Calculated properties

| formula | space group | theory | result |
|---|---|---|---|
| O₆V₂W | P4₂/mnm, no. 136 | Boltzmann equation in r2SCAN+U | off-diagonal share of the phonon thermal conductivity at 300 K in an r2SCAN+U BTE calculation 5.60 %; mean phonon Γ/ω (r2SCAN+U, 300 K) 1.9 % |
| CdI2-type CoO₂ | - | Boltzmann equation in r2SCAN+U+rVV10 | off-diagonal share of the phonon thermal conductivity at 300 K in an r2SCAN+U BTE calculation 0.00 %; mean phonon Γ/ω at 300 K (r2SCAN+U BTE) 0.30 % |
| Co₃Cu₁₃Mg₆O₂₆RhSb₃ | C2, no. 5 | Boltzmann equation in r2SCAN+U | off-diagonal share of the phonon thermal conductivity at 300 K in an r2SCAN+U BTE calculation 3.56 %; mean phonon Γ/ω at 300 K (r2SCAN+U BTE) 0.98 %; κl,avg (300 K, phonon BTE, r2SCAN+U) 19.55 W/m-K; average κ_lat (r2SCAN+U, 300 K, grain size 50 nm) 7.4 W/m-K |
| Ni₂O₄Zn | I4₁/a, no. 88 | Boltzmann equation in r2SCAN+U | off-diagonal share of the phonon thermal conductivity at 300 K in an r2SCAN+U BTE calculation 1.68 %; mean phonon Γ/ω at 300 K (r2SCAN+U BTE) 1.05 % |
| CoDyO₃ | Pnma, no. 62 | Boltzmann equation in r2SCAN+U | off-diagonal share of the phonon thermal conductivity at 300 K in an r2SCAN+U BTE calculation 3.00 %; maximum-to-minimum directional phonon thermal conductivity ratio at 300 K from r²SCAN+U 1; lattice thermal conductivity κl along the lowest-conductivity direction, calculated with r²SCAN+U at 300 K 10.25 W/m-K; mean phonon Γ/ω (r2SCAN+U, 300 K) 1.4 %; κl,avg (300 K, phonon BTE, r2SCAN+U) 10.34 W/m-K |
| CaCrO₈P₂Sr | P1̄, no. 2 | Boltzmann equation in r2SCAN+U | off-diagonal share of the phonon thermal conductivity at 300 K in an r2SCAN+U BTE calculation 18.06 %; mean phonon Γ/ω at 300 K (r2SCAN+U BTE) 2.33 % |
| CaVO2 | R-3m | Boltzmann equation in r2SCAN+U | off-diagonal share of the phonon thermal conductivity at 300 K in an r2SCAN+U BTE calculation 0.38 %; mean phonon Γ/ω (r2SCAN+U, 300 K) 0.7 % |
| LuTiO3 | Pnma | Boltzmann equation in r2SCAN+U | off-diagonal share of the phonon thermal conductivity at 300 K in an r2SCAN+U BTE calculation 11.09 %; mean phonon Γ/ω at 300 K (r2SCAN+U BTE) 2.52 % |